With r²SCAN, we obtain for Ti3FeAgO8 [Cm, monoclinic] a total magnetic moment per atom of 0.0 μ_B/atom.
Calculations on MnRh7 [Fm-3m] with GGA-PBEsol yield a unit-cell parameter a of 7.533 Å, a theoretical density of 12.04 g/cm³ and a mean distance to the closest neighbouring atom of 2.663 Å.